Task: estimate the a learned potential, on a structure that it relaxed and DFT didn't result for GaNiZr (P6̄2m) (partner: Cu(001), face: (0 0 1)).
Answer: work of adhesion to Cu(001) from a machine-learning potential (structure relaxed with the potential, not with DFT) 3.28 J/m^2

Task: estimate the r2SCAN+rVV10 with HSE06 band edges result for Bi₂O₂Te(101) covered by Pt₂Si(101) (remark: this method failed a lab check: a barrier's change between two metals on one substrate).
Answer: E_F − E_v at the interface 0.555 eV

Q: What does r2SCAN+rVV10 with HSE06 band edges give for SnSe₂(0001) on a ZnO(0001)A substrate?
A: The valence band step from ZnO to SnSe₂ is -0.0727 eV and the conduction band step from ZnO to SnSe₂ is -1.33 eV.

Q: What does r2SCAN+rVV10 with HSE06 band edges give for B₆As(101̄1) covered by Nb(110), lattice match 3 (remark: this method failed a lab check: a barrier's change between two metals on one substrate)?
A: The E_c − E_F at the interface is 1.48 eV and the E_F − E_v at the interface is 1.91 eV.

Q: What does r2SCAN+rVV10 give for Cu₃Al(001) with a Li(110) overlayer, lattice match 4?
A: The work of separation per unit area is 1.97 J/m^2, the shortest interatomic distance across the interface is 2.37 Å and the work function difference (Li minus Cu₃Al) is -1.61 eV.

Q: What does r2SCAN+rVV10 give for Ta₂Ni(101) with a Mg(101̄1) overlayer?
A: The work of separation per unit area is 3.04 J/m^2, the shortest interatomic distance across the interface is 2.49 Å and the work function difference (Mg minus Ta₂Ni) is -0.0742 eV.

Q: What does r2SCAN+rVV10 with HSE06 band edges give for NaBr(100) on a UO₃(100) substrate?
A: The valence band step from UO₃ to NaBr is 0.0915 eV and the conduction band step from UO₃ to NaBr is 3.09 eV.

Task: estimate the r2SCAN+rVV10 with HSE06 band edges result for MgO(100) covered by TbTe(100) (remark: this method failed a lab check: a barrier's change between two metals on one substrate; 4f levels left out).
Answer: E_c − E_F at the interface 2.35 eV and E_F − E_v at the interface 4.35 eV

Q: What does r2SCAN+rVV10 give for P₂O₅(100) with a BaNb₇O₉(001) overlayer (remark: this method failed a lab check: work of separation)?
A: The work of separation per unit area is 1.01 J/m^2.

Q: What does r2SCAN+rVV10 give for BaSnO₃(100) with a NdOBr(001) overlayer, lattice match 2?
A: The work of separation per unit area is 0.308 J/m^2, the shortest interatomic distance across the interface is 3.02 Å and the interfacial dipole is -0.382 eV.

Q: What does r2SCAN+rVV10 give for CaSO₄(010) with a Cu(100) overlayer (remark: this method failed a lab check: work of separation)?
A: The work of separation per unit area is 0.404 J/m^2.

Q: What does r2SCAN+rVV10 give for B₂O₃(011̄1) with a Ru(101̄0) overlayer (remark: this method failed a lab check: work of separation)?
A: The work of separation per unit area is 0.680 J/m^2.

Task: estimate the r2SCAN+rVV10 with HSE06 band edges result for SnS2 on ZnPS3 (remark: this method failed a lab check: barrier for holes).
Answer: valence band step from SnS₂ to ZnPS₃ 0.626 eV

Task: estimate the r2SCAN+rVV10 result for Pmc21 InGaN2(110) [wurtzite (10-10)] on P63/mmc WSe2(0001), fit 2.
Answer: work of separation per unit area 0.587 J/m^2, shortest interatomic distance across the interface 2.82 Å and interfacial dipole 0.538 eV

Q: What does r2SCAN+rVV10 give for CuBr(100) with a RuS₂(100) overlayer?
A: The work of separation per unit area is 0.973 J/m^2, the shortest interatomic distance across the interface is 2.20 Å and the interfacial dipole is 0.427 eV.

Task: estimate the r2SCAN+rVV10 result for Cs₂PtCl₆(110) with an YRh₂(110) overlayer (remark: this method failed a lab check: work of separation).
Answer: work of separation per unit area 1.87 J/m^2

Q: What does r2SCAN+rVV10 give for ZrN(100) with a Ti₃Al(101̄0) overlayer?
A: The work of separation per unit area is 2.63 J/m^2, the shortest interatomic distance across the interface is 2.10 Å and the work function difference (Ti₃Al minus ZrN) is 2.03 eV.

Q: What does r2SCAN+rVV10 give for Fm-3m Au(110) on R3c BaB2O4(11-20) (remark: this method failed a lab check: work of separation)?
A: The work of separation per unit area is 0.735 J/m^2.

Q: What does r2SCAN+rVV10 give for RuO₂(100) with a BaNb₄O₆(001) overlayer?
A: The work of separation per unit area is 2.13 J/m^2, the shortest interatomic distance across the interface is 1.84 Å and the work function difference (BaNb₄O₆ minus RuO₂) is -2.87 eV.

Q: What does r2SCAN+rVV10 with HSE06 band edges give for the GeSe/In2Se3-tet vdW heterojunction (remark: this method failed a lab check: barrier for holes)?
A: The valence band step from GeSe to In₂Se₃-tet is -0.511 eV.

Q: What does r2SCAN+rVV10 give for Fm-3m Au(100) on I-42d AgInSe2(110)?
A: The shortest interatomic distance across the interface is 2.53 Å and the interfacial dipole is 0.0486 eV.

Task: estimate the r2SCAN+rVV10 result for BaSnO₃(110) with an YPtSb(110) overlayer, lattice match 2.
Answer: work of separation per unit area 1.90 J/m^2, shortest interatomic distance across the interface 1.98 Å and interfacial dipole -0.295 eV

Q: What does r2SCAN+rVV10 give for P21/c Ba3As14(010) on I-42d CuGaSe2(110)?
A: The work of separation per unit area is 0.548 J/m^2, the shortest interatomic distance across the interface is 2.36 Å and the interfacial dipole is -0.515 eV.

Task: estimate the r2SCAN+rVV10 result for SnO₂(100) with a KNdTe₂(101̄4) overlayer, lattice match 2.
Answer: work of separation per unit area 1.02 J/m^2, shortest interatomic distance across the interface 2.30 Å and interfacial dipole -1.46 eV

Task: estimate the r2SCAN+rVV10 with HSE06 band edges result for the 1L α-In₂Se₃ (octahedral In down)/Sb(0001) interface (remark: this method failed a lab check: a barrier's change between two contacts, against spectra).
Answer: E_c − E_F at the interface -0.432 eV and E_F − E_v at the interface 1.97 eV

Q: What does MS2 give for Ag₂MgSr (P6₃/mmc)?
A: The formation energy is -0.2 eV per atom.

Q: What does r2SCAN+rVV10 give for Bi₂MoO₆(110) with a CuInO₂(112̄0) overlayer?
A: The work of separation per unit area is 1.06 J/m^2, the shortest interatomic distance across the interface is 2.10 Å and the interfacial dipole is -0.146 eV.

Task: estimate the r²SCAN result for Pt on amorphous Al2O3 (remark: a learned potential made the glass).
Answer: work function of the separated electrode 5.42 eV and work of separation W_sep without relaxation 1.11 J/m^2

Q: What does r2SCAN+rVV10 with HSE06 band edges give for MgGeN₂(010) on a HfSe₃(001) substrate?
A: The valence band step from HfSe₃ to MgGeN₂ is -0.634 eV and the conduction band step from HfSe₃ to MgGeN₂ is 2.70 eV.

Q: What does r2SCAN+rVV10 with HSE06 band edges give for CaPtF₆(011̄2) covered by Pb(111) (remark: this method failed a lab check: a barrier's change between two metals on one substrate)?
A: The E_c − E_F at the interface is 1.10 eV and the E_F − E_v at the interface is 3.55 eV.

Q: What does HSE06 with r2SCAN's spin-orbit shift give for the W₀.₅Mo₀.₅S₂/WS₂ vdW heterojunction?
A: The calculated band gap of WS₂ is 2.04 eV and the calculated band gap of W0.5Mo0.5S2 is 2.05 eV.

Task: estimate the r2SCAN+rVV10 result for Pa-3 PtAs2(100) on P4/nmm BiOBr(001).
Answer: work of separation per unit area 0.258 J/m^2, shortest interatomic distance across the interface 3.24 Å and interfacial dipole 0.166 eV